Computed values

the reaction Al(N(CH3)2)3* → Al(N(CH3)2)2* + N(CH3)2* on Al/Ni-terminated NiAl(110) precovered with 1.2 iPr-dad per nm², 1.64 nm² cell, iPr-dad: 1,4-diisopropyl-1,4-diazabutadiene | harmonic transition-state theory on RPBE//rev-vdW-DF2 (remark: any barrier to entering the layer is left out; may be too fast, as any rise to the separated fragments isn't counted) | base-10 logarithm of the reaction probability per incident gas molecule at 300 °C, if not blocked by the layer: -24.8
reaction AlH2(Cp)* → AlH2* + (Cp)* on Al-terminated Ni2Al3(10-11) | harmonic transition-state theory on rev-vdW-DF2 (remark: this method missed its lab check on barriers; an earlier saddle may be higher; no saddle was found on the path) | log10 of the reverse rate constant in s⁻¹ at 300 °C, per site at unit coverages: 7.7 | base-10 logarithm of the reactive sticking coefficient at 300 °C: 0.0
HfSiO4 in I41/amd, Si on Hf's site, net spin 1 μB at charge +1 and 0 μB at charge 0 | HISS (remark: the same atoms are lower as another defect; such barriers missed their lab check, and real ones can be far lower) | classical hole-capture energy barrier from the crossing of the configuration-coordinate curves, initial charge 0: 0.00 eV | hole capture barrier from Marcus theory (initial charge state 0): 0.01 eV
monoclinic zirconium oxide in P21/c, pair made of germanium substituting for zirconium and titanium substituting for zirconium (Ge_Zr–Ti_Zr), in its lowest form at each charge | r²SCAN (remark: the pair may not be bound; the supercell may bias an open shell's anisotropy; not checked against measurements) | lowest eigenvalue of the elastic dipole tensor in charge state -3, with the Fermi level at the VBM (positive for lattice expansion): 3.0 eV | intermediate principal value of the elastic dipole tensor (positive = expansive) for charge state -3, Fermi level at the VBM: 8.0 eV | most positive principal value of the elastic dipole tensor for charge state -3, Fermi level pinned at the VBM (positive for an expansive defect): 19.7 eV
a 4-atom Sn cluster on Mo(110), with half a layer of O in threefold hollows (2×1), lowest form found, unreacted with the surface | r²SCAN+rVV10 (remark: this method missed its lab check; a larger cell may hold a lower, longer shape) | per-atom dissociation energy of the supported cluster into isolated adatoms: -0.09 eV | dissociation energy for loss of one atom as an isolated adatom: -0.27 eV | average energy per atom needed to remove all atoms of the cluster from the surface to vacuum as free atoms: 3.49 eV | fragmentation energy into adsorbed clusters of 2 and 2 atoms: -0.36 eV
amorphous In-Ga-Zn-O (In:Ga:Zn = 1:1:2), O atom (bonded to 1 Ga and 2 Zn; 3.74 Å from the defect) at an O vacancy holding two H (charge +2; as one H on metal and a hydroxyl; the missing O was bonded to 1 Ga and 2 Zn; nearest metals Ga at 1.9 Å, Zn at 2.0 Å, Zn at 2.5 Å, Ga at 3.3 Å and Zn at 3.4 Å) | LAK on r²SCAN geometries (remark: such values missed their lab check; a learned potential made the glass) | ¹⁷O NMR quadrupolar coupling parameter C_Q: 2.74 MHz
N diffusion along the Σ3 (111)[1-10] symmetric tilt grain boundary in fcc Cu | r²SCAN (remark: this method missed its lab check) | total activation energy for diffusion along [1-10]: 1.08 eV | total activation energy for diffusion along [11-2]: 1.08 eV | activation energy in the easiest direction minus the bulk value: 0.00 eV | ΔQ + E_seg for the direction of lowest activation energy, with ΔQ = Q_gb − Q_bulk: -0.09 eV
the reaction Pt(CH3)2(CO)2(g) → Pt(s) + 3/2 C(s) + CO2(g) + 3/2 CH4(g) | optB88-vdW//rev-vdW-DF2 (remark: this method missed its lab check, putting depositions too far uphill) | ΔE_elec of reaction: -2.75 eV | thermodynamic driving force as ΔG of reaction at 200 °C, each gas at 1 bar: -3.29 eV | thermodynamic driving force as ΔG of reaction at 300 °C, each gas at 1 bar: -3.40 eV | thermodynamic driving force as ΔG of reaction at 400 °C, each gas at 1 bar: -3.50 eV
the gas-phase ligand exchange MgCp2 + AlH3 → MgHCp + AlH2Cp | collision-limit rate theory on r²SCAN-D4//ωB97X-D3(BJ) (remark: not checked against measurements; no saddle was found, and the real rate may be far lower) | log10 of the upper-bound bimolecular rate constant in cm³/(molecule·s) at 100 °C (high-pressure limit): -15.6 | log10 of the upper-bound bimolecular rate constant in cm³/(molecule·s) at 200 °C (high-pressure limit): -13.8 | log10 of the upper-bound bimolecular rate constant in cm³/(molecule·s) at 300 °C (high-pressure limit): -12.7 | log10 of the upper-bound bimolecular rate constant in cm³/(molecule·s) at 400 °C (high-pressure limit): -11.8
polar o-Hf0.75Zr0.25O2 with 3.12% of the cations replaced by Mg and 1.56% of the O sites left vacant as compensation, stress-free, one quasi-random Hf23Zr8MgO63 cell, single domain, axis 1 the long one and 3 along the polarization as counted from fluorite | PBEsol (remark: not checked against measurements) | piezoelectric tensor component d33: -1.8 pm/V | piezoelectric tensor component d31: -2.3 pm/V | piezoelectric tensor component d32: -2.3 pm/V | piezoelectric tensor component d15: -2.7 pm/V | piezoelectric tensor component d24: 8.2 pm/V | d33,f of a substrate-clamped film along the c axis: -3.26 pm/V
fluorinated α-Al2O3(1-102), with 8.2 terminal F and 8.2 bridging F per nm², band of the skeletal bend at Al bonded to three F and three O (mixed with the motion of the slab's own bonds; Al-F stretch of F bonded to three Al; 2 modes per cell), 1.2 nm² cell | r²SCAN+rVV10 (remark: not checked against measurements; less sure, as it couples to atoms that were held) | per-cell infrared absorption intensity for light polarized normal to the surface: 0.0 km/mol
uncovered (110) surface of TiO2 with the rutile structure, ordered monolayer of the carboxylic acid C7H5F9O2 (R-COOH → RCOO* + H*, R = 1H,1H,2H,2H-perfluorohexyl, H* on a surface anion), 2.61 molecules per nm², 1 per cell | r²SCAN+rVV10 on rev-vdW-DF2 geometries (remark: this kind of calculation missed its lab check; sensitive to the slab's thickness; such changes were mostly too negative) | ΔWF upon coating (vacuum-level offset, band bending not included): -0.26 eV